{"formula": "reaction Ru(PhEt)(chd)* + O* → Ru(cyclo[C(CHCH3)CHCHCHCHCH])(chd)* + OH* on Ru(10-11)", "case": "PhEt: ethylbenzene, chd: 1,3-cyclohexadiene", "xc": "RPBE//rev-vdW-DF2", "remark": "this method puts whole depositions too far uphill", "reaction energy with each species adsorbed separately [eV]": -1.43}